Ti₂N₂O (space group Cmc2₁, no. 36); SevenNet-0 (machine-learned potential); bulk modulus B: 43 GPa
intermetallic Au₃Mg (space group Pm3̄m, no. 221); LDA; bulk modulus B: 144 GPa
AuCu3-type ScIn₃; MACE-MPA-0 (machine-learned potential); bulk modulus B: 57 GPa
Pb3Si3N8 (space group R-3m); PET-MAD-S 1.6 (machine-learned potential); bulk modulus B: 194 GPa
ordered Ga₀.₅Al₀.₅As (space group P3m1, no. 156); PET-MAD-S 1.6 (machine-learned potential); bulk modulus B: 67 GPa
MnFe2Pd3Ni6 (space group Pmm2); PET-OMat-S (machine-learned potential); bulk modulus B: 164 GPa
Zn₃SSeTe (space group P3m1, no. 156); Stillinger-Weber (force field); bulk modulus B: 91 GPa
Ta3Nb4N7 (space group C2/m); PET-OMAD-S (machine-learned potential); bulk modulus B: 299 GPa